Simulation summary

MACE-MPA-0 (machine-learned potential) gives Mg2GeSnN4 (space group Pc) ((001)-plane biaxial strain: +2%) a strain energy of 7.454 meV per atom and a mean biaxial stress (tension positive) of 4.455 GPa.